Computed values

A surface Zn atom (bonded to 3 O, and to O of the adsorbate; 1.3 Å below the adsorbate-free surface's top heavy atom) beside the adsorbed product of the step O-H* + Sn(OMe)4 → O-Sn(OMe)3* + MeOH on hydroxylated wz-ZnO(0001) (5.6 μ-OH nm⁻²) (surface concentration Γ = 0.92 nm⁻²) was studied in HSE06 ΔSCF on r2SCAN+rVV10 geometries (remark: its lab check passed, but had no case like this; the slab has an unscreened polarization field; the slab's own field lowers the top's lines by roughly 0.2 eV against the substrate's; its calibration, in a metal, may not carry over; the product may have lower forms), where its Zn 2p3/2 binding energy (referenced to the vacuum level of the adsorbate-free surface, calibrated to one measured line) equals 1024.44 eV.